DFT results

[DFT (PBE)] GeCr2SiSe6, In_Si center in a sheet, 1-in-4 replacement: net spin moment of the cell = 23 μB, largest spin moment on one atom = 2.845 μB
[DFT (PBE)] CdHg4S5 [F222, #22]: volume = 27 Å³ per atom
[DFT (PBEsol)] ZrTiN2O [Cc, #9] (remark: doubtful: it includes the strain energy of another functional's geometry): formation energy = -2.1 eV per atom
[DFT (PBE)] Hf3ZrN4 [Pm-3m, #221]: volume = 12 Å³ per atom
[DFT (PBEsol)] Hf2ZrCN2 [I4/mmm, #139] (remark: doubtful: it includes the strain energy of another functional's geometry): formation energy = -1.8 eV per atom
[DFT (PBEsol)] AsSbSTe2, isolated sheet, biaxial strain ε_∥ = +1.5% (remark: doubtful): electron affinity = 5.1 eV
[BLYP] C40 VSi2 [P6422], (0001) surface, 12.6 Å film: magnetic moment = 0.2 μB per atom
[DFT (PBEsol)] Ag2GaAlS4 [I-4, #82], Co_Ga center, 1-in-5 replacement (remark: doubtful: the moment doesn't fit the electron count, so bands are partly filled on this k-mesh): net spin moment of the cell = 3.767 μB, largest spin moment on one atom = 2.182 μB